DFT results

1. cubic Al3GaP4 (P-43m, cubic), As at the Al position (As_Al), alloy with ordered site occupancies: HSE d_min(As–P), q = +2 2.34 Å, arsenic displacement from the lattice site in the +2 charge state 0.02 Å